Simulation summary

1. surface reaction Rh(hfac)(CO)2* -> Rh(CF3C(O)CC(CF3)O)(CO)2* + H* over the (211) facet of Rh precovered with 5.6 CH3 per nm², 1.78 nm² cell, hfac: hexafluoroacetylacetonate: rev-vdW-DF2 length of the breaking C-H bond in the transition state 1.66 Å, magnitude of the TS imaginary frequency with the slab atoms held fixed 767 cm-1, net adsorbate charge at the transition state from Bader analysis -1.23 e, zero-point energy correction to the forward activation energy -0.15 eV
2. reaction Ru(C6H6)(chd)* + O* → Ru(cyclo[CH2CHCHCHCHCH])(C6H6)* + OH* on Ru(10-11), chd: 1,3-cyclohexadiene: rev-vdW-DF2 length of the breaking C-H bond in the transition state 1.41 Å, H–O distance in the transition state, forming bond 1.23 Å, magnitude of the TS imaginary frequency with the slab atoms held fixed 1369 cm-1, net adsorbate charge at the transition state from Bader analysis -0.91 e, zero-point energy correction to the forward activation energy -0.23 eV